* Na2PtO2 [#71], (001)-plane biaxial strain: +2.4%: DFT-LDA energy relative to the unstrained structure 9.203 meV per atom, mean in-plane normal stress in the tension-positive convention 4.669 GPa
* Zr3MoN4 [Cmmm], -0.75% uniaxial strain along [010]: PET-OMAD-S (machine-learned potential) energy relative to the unstrained structure 0.997 meV per atom, applied uniaxial stress (σ > 0 for tension) -3.954 GPa
* WTeSe, two-dimensional crystal, +2.25% in-plane biaxial strain: DFT (PBE) energy relative to the unstrained structure 12.47 meV per atom, mean in-plane stress (σ_xx + σ_yy)/2 (negative in compression) 2.528 N/m
* ScNbC2 [#166], (0001)-plane biaxial strain: +1%: SevenNet-0 (machine-learned potential) energy relative to the unstrained structure 2.759 meV per atom, mean in-plane normal stress in the tension-positive convention 3.572 GPa
* 6H-SiC [#186], (0001)-plane biaxial strain: +4.5%: PET-OMAD-S+D3(BJ) (machine-learned potential) energy relative to the unstrained structure 68.44 meV per atom, mean in-plane normal stress in the tension-positive convention 21.95 GPa
* MgZnSe2 [R3m], +1.5% biaxial strain in the (0001) plane, other dimensions held: PET-MAD-S 1.6 (machine-learned potential) energy relative to the unstrained structure 4.226 meV per atom, mean in-plane normal stress in the tension-positive convention 1.771 GPa
* K2TaNbO6 [#225], (001)-plane biaxial strain: -1.6%: PET-OMat-S (machine-learned potential) energy relative to the unstrained structure 9.607 meV per atom, mean in-plane normal stress in the tension-positive convention -7.573 GPa
* AlCu [#166], [0001] axis strained uniaxially by +0.5%: EAM (force field) energy relative to the unstrained structure 0.206 meV per atom, applied uniaxial stress (σ > 0 for tension) 1.017 GPa
* Ba2ZrTiO6 [#123], +1.5% shear deformation between [001] and [100]: MACE-MPA-0 (machine-learned potential) energy relative to the unstrained structure 0.906 meV per atom, shear stress component 1.361 GPa
* alpha-Si3N4, (0001)-plane biaxial strain: +0.8%: PET-MAD-S 1.6+D3(BJ) (machine-learned potential) energy relative to the unstrained structure 1.968 meV per atom, mean in-plane normal stress in the tension-positive convention 3.776 GPa
* Al3NP2 [#156], (0001)-plane biaxial strain: +1.5%: DFT (PBE) energy relative to the unstrained structure 4.581 meV per atom, mean in-plane normal stress in the tension-positive convention 2.814 GPa
* In3GaAs4 [R3m], +0.8% biaxial strain in the (0001) plane: DFT (PBEsol) energy relative to the unstrained structure 1.262 meV per atom, mean in-plane normal stress in the tension-positive convention 0.928 GPa
* Hf2TiVO8 [P2], +2.4% uniaxial strain along [010], other dimensions held: MACE-MPA-0 (machine-learned potential) energy relative to the unstrained structure 6.077 meV per atom, applied uniaxial stress (σ > 0 for tension) 6.139 GPa
* ordered GaAs0.75P0.25 [#8], -3% biaxial strain parallel to (001), zero out-of-plane strain: PET-MAD-S 1.6 (machine-learned potential) energy relative to the unstrained structure 21.63 meV per atom, mean in-plane normal stress in the tension-positive convention -5.583 GPa
* Ni6GaSn [#187], (0001)-plane biaxial strain: +3.6%: DFT-LDA energy relative to the unstrained structure 28.72 meV per atom, mean in-plane normal stress in the tension-positive convention 10.57 GPa
* InGa5N6 [#157], (10-10)-plane biaxial strain: -2%: PET-MAD-S 1.6+D3(BJ) (machine-learned potential) energy relative to the unstrained structure 10.42 meV per atom, mean in-plane normal stress in the tension-positive convention -7.128 GPa
* NaYBi [#139], -4.5% biaxial strain parallel to (001), zero out-of-plane strain: MACE-MPA-0 (machine-learned potential) energy relative to the unstrained structure 42.81 meV per atom, mean in-plane normal stress in the tension-positive convention -5.972 GPa
* rhombohedral MoS2, [11-20] axis strained uniaxially by +2.4%: PET-OMAD-S+D3(BJ) (machine-learned potential) energy relative to the unstrained structure 6.147 meV per atom, applied uniaxial stress (σ > 0 for tension) 5.106 GPa
* ordered Mg0.5Zn0.5O [#166], [0001] axis strained uniaxially by -1%: rigid-ion Morse (force field) energy relative to the unstrained structure 0.817 meV per atom, applied uniaxial stress (σ > 0 for tension) -2.801 GPa
* NaW7 [#115], (110)-plane biaxial strain: +1.5%: PET-OMAD-S (machine-learned potential) energy relative to the unstrained structure 7.068 meV per atom, mean in-plane normal stress in the tension-positive convention 4.632 GPa
* TiTaWMo [#35], (010)-plane biaxial strain: -1.6%: EAM (force field) energy relative to the unstrained structure 10.37 meV per atom, mean in-plane normal stress in the tension-positive convention -6.395 GPa
* CuMnP [#129], [100] axis strained by +2.4%, remaining dimensions unchanged: MACE-MPA-0 (machine-learned potential) energy relative to the unstrained structure 2.241 meV per atom, applied uniaxial stress (σ > 0 for tension) 2.451 GPa
* Si11C [Cm], +4.5% shear strain between [010] and [001]: PET-OMat-S (machine-learned potential) energy relative to the unstrained structure 6.416 meV per atom, shear stress component 2.480 GPa
* ordered Ge2.5Sn0.5N4 [#6], +1% biaxial strain parallel to (100), zero out-of-plane strain: DFT (PBE) energy relative to the unstrained structure 2.958 meV per atom, mean in-plane normal stress in the tension-positive convention 3.490 GPa
* As, two-dimensional crystal, +1% in-plane biaxial strain: MS2 (remark: doubtful: it relaxed to a cell whose proportions differ from the given one's by over 8%) energy relative to the unstrained structure 1.861 meV per atom, mean in-plane stress (σ_xx + σ_yy)/2 (negative in compression) 0.660 N/m
* SnPtSe4, two-dimensional crystal, +1% in-plane biaxial strain: PET-OMAD-S (machine-learned potential) energy relative to the unstrained structure 1.925 meV per atom, mean in-plane stress (σ_xx + σ_yy)/2 (negative in compression) 0.744 N/m
* MgCdSSe [#25], [010] axis strained uniaxially by -1%: CHGNet 0.3.0 (machine-learned potential) energy relative to the unstrained structure 0.226 meV per atom, applied uniaxial stress (σ > 0 for tension) -0.286 GPa
* Rb2O6IBr [#160], (10-10)-plane biaxial strain: +1.5%: DFT (PBEsol) energy relative to the unstrained structure 1.021 meV per atom, mean in-plane normal stress in the tension-positive convention 0.573 GPa
* Fe2CoNi [#123], [100] axis strained uniaxially by -2.25%: MEAM (force field) energy relative to the unstrained structure 0.558 meV per atom, applied uniaxial stress (σ > 0 for tension) -0.676 GPa
* Ca2H3PO6 [#189], [0001] axis strained uniaxially by +2.4%: r2SCAN meta-GGA energy relative to the unstrained structure 1.920 meV per atom, applied uniaxial stress (σ > 0 for tension) 2.431 GPa
* Mg2InAl3O8 [R-3m], -4.5% biaxial strain in the (10-10) plane: SevenNet-l3i5 (machine-learned potential) energy relative to the unstrained structure 46.51 meV per atom, mean in-plane normal stress in the tension-positive convention -16.04 GPa
* HfTaNbZrO8 [#35], [100] axis strained uniaxially by +3%: r2SCAN meta-GGA energy relative to the unstrained structure 12.28 meV per atom, applied uniaxial stress (σ > 0 for tension) 10.80 GPa